compound, space group, system, theory, computed widest band gap in the vicinity of the Fermi level [eV], computed energy gap between occupied and unoccupied states [eV]
Na2HPO4, No. 4, "chlorine dopant on an oxygen site (Cl(O)) (site 4 of 4), 1/16 substitution", MS2, 1.657, 1.342